Computed values

Compound	Space group	Method	Remark	Result
Mg4GaPb	R-3m, rhombohedral	DFT (r2SCAN)	-	theoretical density 4.247 g/cm3; average nearest-neighbor distance 2.798 angstrom
Hf4TiPt3	Cmmm, orthorhombic	LAK	doubtful: it includes the strain energy of another functional's geometry	E_f -0.77 eV per atom